Computed values

Within DFT-HSE06, K₃LuB₂₄ in No. 38 is found to have a calculated E_g of 0.00 eV. FeVTe3 in P21/m was studied in r2SCAN+rVV10, where its density of states at the Fermi level equals 0.18 per eV per atom. MgFeTi(PO₄)₃ in No. 161 was studied in r2SCAN+U shifted to the HSE06 gap, where its static refractive index n(0) equals 1.78, its high-frequency dielectric constant equals 3.17, its refractive index at a wavelength of 589 nm equals 1.82, its long-wavelength birefringence equals 0.003, its refractive-index anisotropy at 589 nm equals 0.009 and its reciprocal dispersive power equals 25. Within r2SCAN+rVV10, La₃BiTe₂ in No. 65 is found to have a volume-normalized absorption cross section of a small nanosphere in water (400–700 nm) of 13 μm²/μm³ and a volume-normalized absorption cross section of a small nanosphere in water (700–1350 nm) of 17 μm²/μm³.